Simulation summary

formula & symmetry & case & functional & remark & result \\
\hline
Zn$_{2}$NiIr$_{2}$OsTa$_{2}$ & P$\bar{4}$m2 & - & PET-OMat-S (machine-learned potential) & doubtful: it relaxed to a cell whose proportions differ from the given one's by over 8% & ΔH$_{f}$ -0.39 eV atom⁻¹ \\
AlOsRuZr & F$\bar{4}$3m & on the lattice of ZrRuFeAl & MACE-MPA-0 (machine-learned potential) & - & bulk elastic modulus 268 GPa \\
PdZrSi & P6$_{3}$mc & - & PET-OMat-S (machine-learned potential) & - & atomic volume 17.2 Å³/atom \\
Ni$_{3}$IrY$_{2}$ & R$\bar{3}$m & - & r2SCAN & - & N(E) within ~0.2 eV of E$_{F}$ 0.892 states/eV per atom \\
MoCr$_{4}$Nb$_{2}$Ta & Pmmm & - & WC & - & N(E) within ~0.2 eV of E$_{F}$ 0.671 states/eV per atom \\
CuInCs$_{4}$As$_{2}$ & C2/m & - & WC & doubtful: it includes the strain energy of another functional's geometry & ΔH$_{f}$ -0.30 eV atom⁻¹ \\
CuGeP$_{2}$ & I$\bar{4}$2d & - & PBEsol & - & N(E) within ~0.2 eV of E$_{F}$ 0.486 states/eV per atom \\
BaCa5O6 & C2/m & - & MACE-MPA-0 (machine-learned potential) & - & VRH shear modulus G 60.68 GPa; Hill-averaged Young's modulus 149.6 GPa; ν (Hill average) 0.232; longitudinal sound speed in the polycrystalline material 6.694 km/s; transverse elastic wave velocity in the polycrystal 3.952 km/s; Debye characteristic temperature from elastic data 523.5 K \\